Calculated properties

PBEsol gives the (010) surface of HfTiGe2 [Amm2] (5.7 Å film) a density of states within about 0.2 eV of the Fermi level of 0.855 states/eV per atom. LDA predicts that the (11-20) surface of HfZrN2 [P-6m2] (9.4 Å film) has a density of states within about 0.2 eV of the Fermi level of 0.496 states/eV per atom.